Computed values

We ran PBEsol on a neutral calcium monovacancy (VCa) (site 2 of 2) in Ca3 In1 N3 (No. 63) (28 atoms/cell) (remark: doubtful: the moment doesn't fit the electron count, so bands are partly filled on this k-mesh) and found that its total magnetic moment per cell is 1.487 μB and its maximum local spin moment is 0.263 μB.
When a neutral K vacancy in K2UO4 (I4/mmm) (35-atom cell) is calculated with r2SCAN (remark: doubtful), the total magnetic moment per cell is 0.998 μB.
We ran HSE06+D3 on a sheet of SnTeS4 (C2/m) (5 layers) and found that its energy of cleavage is 0.2 J m⁻².
We ran PBEsol+DMFT on Cu2 La1 O4 (No. 88) (remark: doubtful: the cells may differ in a second way, such as a distortion that only some of them made, so their differences needn't come from the stated change) and found that its maximum long-time d-shell magnetic moment in the paramagnetic phase is 0.308 μB.